DFT results

Mg4TlSb in R-3m / PBE+D3(BJ) / electronic density of states near the Fermi level (within about 0.2 eV) 0.224 states/eV per atom